* Hf3SeS2 (space group Cmcm): WC density of states within about 0.4 eV of the Fermi energy 0.327 states/eV per atom
* Mo3SnS7Te (space group P3m1), under uniaxial strain of -0.5% in the [1-100] direction: r2SCAN+D3(BJ) density of states within about 0.4 eV of the Fermi energy 0.080 states/eV per atom, energy relative to the unstrained structure 0.280 meV per atom, uniaxial stress (tension positive) -0.900 GPa
* BaSrFe2Rh2P4 (space group C222): DFT-HSE06 density of states within about 0.4 eV of the Fermi energy 0.257 states/eV per atom, Voigt–Reuss–Hill shear modulus 60.84 GPa, VRH-averaged elastic modulus E 151.6 GPa, maximum phonon frequency at Γ (simulation cell) 448.1 cm^-1, energy relative to the composition-weighted average of BaFeRhP2 and SrFeRhP2 in their I-4m2 forms 6.742 meV per atom, VRH Poisson's ratio 0.246
* Ir2PbGe (iridium lead germanide) (space group P-6m2): SCAN+rVV10 (remark: doubtful) density of states within about 0.4 eV of the Fermi energy 0.411 states/eV per atom
* Mg3AlB8 (magnesium aluminum boride) (space group P6/mmm): r2SCAN+rVV10 density of states within about 0.4 eV of the Fermi energy 0.167 states/eV per atom
* Cd2GeSiAs4 (space group I-42m): DFT-PBEsol density of states within about 0.4 eV of the Fermi energy 0.228 states/eV per atom, Voigt–Reuss–Hill shear modulus 23.80 GPa, VRH-averaged elastic modulus E 63.27 GPa, elastic stiffness constant C11 78.35 GPa, elastic stiffness constant C12 51.75 GPa, elastic stiffness constant C13 50.16 GPa
* V2MoRuN2 (vanadium molybdenum ruthenium nitride) (space group C2): DFT (LDA) density of states within about 0.4 eV of the Fermi energy 0.680 states/eV per atom
* SnGe3Te4 (space group P3m1): DFT-r2SCAN density of states within about 0.4 eV of the Fermi energy 0.111 states/eV per atom
* Ti2WC2Si (space group P3m1): r2SCAN+SOC density of states within about 0.4 eV of the Fermi energy 0.378 states/eV per atom
* intermetallic BaSrMg2 (space group P4/mmm): DFT-PBEsol density of states within about 0.4 eV of the Fermi energy 0.913 states/eV per atom, Voigt–Reuss–Hill shear modulus 11.66 GPa, VRH-averaged elastic modulus E 29.12 GPa, maximum phonon frequency at Γ (simulation cell) 167.7 cm^-1, energy relative to the composition-weighted average of BaMg and SrMg in their Pmma forms 4.450 meV per atom, VRH Poisson's ratio 0.248
* intermetallic Sc6NiRu2Ir3 (space group C2/m), +3% [010] uniaxial strain, lateral dimensions fixed: DFT-HSE06 density of states within about 0.4 eV of the Fermi energy 0.287 states/eV per atom, energy relative to the unstrained structure 12.56 meV per atom, uniaxial stress (tension positive) 7.991 GPa
* Ti4MoS5Se5 (space group P3m1): DFT-r2SCAN density of states within about 0.4 eV of the Fermi energy 0.343 states/eV per atom